When CsScS2 in #194 is calculated with DFT-PBEsol, the modulus of rigidity (Hill average) is 30.76 GPa, the Young's modulus E in the Hill approximation is 76.80 GPa, the C11 is 87.90 GPa, the C12 is 30.27 GPa and the C13 is 28.15 GPa. We ran PET-OMAD-S (machine-learned potential) on SrZrPd2 in #123 and found that its modulus of rigidity (Hill average) is 27.21 GPa, its Young's modulus E in the Hill approximation is 72.69 GPa, its C11 is 113.8 GPa, its C12 is 71.85 GPa, its C13 is 43.43 GPa and its C33 is 120.3 GPa. We ran PET-OMat-S (machine-learned potential) on Ta2AuMg in #123 and found that its modulus of rigidity (Hill average) is 41.02 GPa, its Young's modulus E in the Hill approximation is 110.8 GPa, its C11 is 206.4 GPa, its C12 is 69.54 GPa, its C13 is 103.8 GPa and its C33 is 146.5 GPa. We ran SevenNet-l3i5 (machine-learned potential) on MgCdCa2O4 in #160 and found that its modulus of rigidity (Hill average) is 22.16 GPa, its Young's modulus E in the Hill approximation is 60.99 GPa, its C11 is 119.4 GPa, its C12 is 61.62 GPa, its C13 is 57.18 GPa and its C33 is 147.7 GPa.